compound  symmetry  case  functional  remark  result
vapor-phase Ga(OSiH3) splitting into one gallium atom and SiH3O  -  -  r²SCAN-D4//ωB97X-D3(BJ)  not checked against measurements  bond dissociation energy at 0 K 4.90 eV
the reaction Rh(MeCp)(chd)* → Rh(chd)* + (MeCp)* on Rh(211)  -  chd: 1,3-cyclohexadiene  RPBE//rev-vdW-DF2  this method puts whole depositions too far uphill  reaction energy (each species adsorbed separately) -2.34 eV
amorphous HfO2 with 6.7 OH per nm²  -  reaction O-H* + HfI4 → O-HfI3* + HI at a full inhibitor layer of ethanol (bound by EtOH + OH* → C2H5O* + H2O; 5.9 per nm²), less one molecule per cell,, 1.19 nm² cell, gas at 10 Pa  transition-state theory on ωB97M-V//r²SCAN+rVV10  not checked against measurements; a lower path may exist; an unconfirmed saddle; one patch of a glass that a learned potential made; with estimated vibrations  log10 of the net rate per site in s⁻¹, ignoring competing reactions (150 °C) -7.2; log10 of the net rate per site in s⁻¹, ignoring competing reactions (250 °C) -6.2; log10 of the net rate per site in s⁻¹, ignoring competing reactions (350 °C) -5.6
dissociation of adsorbed Ir(CH2CHCH2)2 into adsorbed Ir(CH2CHCH2)(CH2CCH2) and H on Ir(211)  -  -  rev-vdW-DF2  this method missed its lab check  activation barrier from the adsorbed reactant 0.60 eV
the aqueous cleavage of the Si-C bond of Si(OH)3-CH2SiH3 (a cluster model of SiC or SiCO) by HF2⁻  -  4 further explicit waters, etchant at 1 mol/L, associative path  LC-ωPBE-D3(BJ)/SMD//B3LYP-D4  this method missed its lab check; the change with temperature is unreliable  log10 of the Eyring rate per bond in s⁻¹ (80 °C, 1 mol/L of etchant) -11.7
H-terminated Si(100)-(2×1), one H per surface dimer atom  -  acetylacetone (enol) adsorbed, 1.18 nm² supercell  ωB97M-V//r²SCAN+rVV10  not checked against measurements  molecular adsorption energy (negative if bound) -0.54 eV
ring opening of Si(OH)2O(SiH2O)2, a cluster model of strained SiO2, by OH⁻ in aqueous solution at the Si–O bond of Si(OH)2-O  -  3 extra explicit H2O, [etchant] = 1 M, associative alternative to the lowest pathway found  PBE0-D3(BJ)/SMD//B3LYP-D4  this method missed its lab check  Gibbs energy barrier at 25 °C (largest rise from the reactants or any minimum reached first) 71.4 kJ/mol
aqueous GeH(GeH3)F–H + H2O reaction (Ge–H cleavage, germanium cluster model)  -  in neat water with 3 additional explicit waters, associative route  PBE0-D3(BJ)/SMD//B3LYP-D4  this method missed its lab check  Gibbs energy of the reactant complex relative to the separated reactants (25 °C) 21.4 kJ/mol; Gibbs energy of the intermediate relative to the separated reactants (adduct, 25 °C) 18.7 kJ/mol; Gibbs energy of the second transition state relative to the separated reactants (Ge-H breaks and 4 H transfers, 25 °C) 128.3 kJ/mol; Gibbs energy of the product complex relative to the separated reactants (25 °C) 4.2 kJ/mol
4H-SiC  P63mc  O on C's site next to P on C's site, 4H polytype, charge +1, C1 symmetry  RPBE at r²SCAN's lattice  -  mean distance from O to 2 Si neighbours (for the defect's O) 1.703 Å
gaseous Hnacnac  -  name: N,N'-dimethyl-2,4-pentanediimine (enamine)  binary-encounter-Bethe (BEB) theory on Hartree-Fock orbitals with an ωB97M-V threshold  not checked against measurements  electron energy at the peak of the ionization cross section 76 eV
amorphous mixed oxide of indium, gallium and zinc in the atomic proportions 5:1:6  -  O atom (bonded to 2 In and 2 Zn; 2.45 Å from the defect) at an O vacancy holding one H (charge -1; as H on metal; the missing O was bonded to 2 In and 2 Zn; nearest metals Zn at 2.0 Å, Zn at 2.1 Å, In at 2.1 Å, In at 2.3 Å and In at 3.7 Å)  r²SCAN  such values missed their lab check; a learned potential made the glass; metals trap two of the electrons, and in HSE06 such forms are almost never as stable as charge +1; includes a lasting rearrangement of the glass  quadrupole coupling C_Q of ¹⁷O -3.36 MHz; field-gradient asymmetry η 0.52
Al(CH3CH(CH2)CH3)2I → Al(CH3CH(CH2)CH3)2 + I (all species adsorbed, Al3Ti(110), Al termination)  -  -  harmonic transition-state theory on optB88-vdW//rev-vdW-DF2  the same calculation in rev-vdW-DF2 missed its lab check on barriers; no saddle, as the path falls straight to the products; further bonds break past the saddle  log10 of the forward rate constant in s⁻¹ (200 °C) 13.0; log10 of the forward rate constant in s⁻¹ (300 °C) 13.1; log10 of the forward rate constant in s⁻¹ (400 °C) 13.1; log10 of the backward rate constant in s⁻¹ (300 °C, per site at unit coverages) 10.6; log10 of the reaction probability per collision from the gas (300 °C) 0.0
amorphous indium zinc oxide with an atomic In:Zn ratio of 1:3  -  O atom (bonded to 1 In and 3 Zn; 3.98 Å from the defect) at interstitial H (charge -1; as a hydroxyl; nearest metals Zn at 2.6 Å, In at 2.7 Å, In at 2.8 Å, Zn at 2.9 Å and Zn at 2.9 Å)  HSE06 on r²SCAN geometries  such values missed their lab check; a learned potential made the glass; it may ionize in a larger cell; metals trap two of the electrons, and in HSE06 such forms are almost never as stable as charge +1  quadrupole coupling C_Q of ¹⁷O -1.99 MHz
wurtzite ZnO  -  S_O defect  HSE06  this charge state isn't settled  distance from the S atom to its nearest neighbour, O (charge +2) 1.70 Å; displacement of the S atom from the lattice site (charge +2) 0.48 Å; distance from the S atom to its nearest neighbour, Zn (charge 0) 2.23 Å; displacement of the S atom from the lattice site (charge 0) 0.04 Å
In2O3 in the amorphous phase  -  O atom (bonded to 4 In; 3.10 Å from the defect) at an O vacancy holding two H (charge +2; as one H on metal and a hydroxyl; the missing O was bonded to 4 In; nearest metals In at 1.9 Å, In at 2.2 Å, In at 2.3 Å, In at 2.5 Å and In at 3.7 Å)  LAK on r²SCAN geometries  such values missed their lab check; a learned potential made the glass  quadrupole coupling C_Q of ¹⁷O -2.24 MHz
CoSi2(111) (bare, Si-Co-Si termination)  -  surface Co atom (bonded to 7 Si, and to 2 C of the adsorbate; 0.2 Å below the adsorbate-free surface's top heavy atom) beside intact adsorbed hexafluoroacetylacetone (enol), areal coverage of 0.91 per square nanometer  r²SCAN on r²SCAN+rVV10 geometries  -  Bader charge of Co (ground state) -0.63 e; Bader charge of Co (with the core hole, counting its charge) -0.44 e